Simulation summary

1. monoclinic Na2Cu2(P2O7)F2 (C2/c): HSE06 computed smallest valence-to-conduction band separation at the same k-point 4.47 eV